DFT results

Compound & Symmetry & Functional & Energy separation between the CBM and the opposite-spin conduction band edge [eV] & Vertical energy gap from the conduction band edge to the next band up [eV] & Smallest energy separation to the next band among states near the valence band maximum [eV] & Lowest hole effective mass in any crystal direction [mₑ] & Hole effective mass in the heaviest direction [mₑ] & Energy separation between the VBM and the opposite-spin valence band edge [eV] \\
\hline
tetragonal PbHf$_{3}$O$_{8}$ & P$\bar{4}$m2 & a calculation of effective masses (r²SCAN on HSE06's structure, without spin-orbit coupling) & 0.00 & 2.78 & 0.03 & 1.74 & 8.56 & 0.00 \\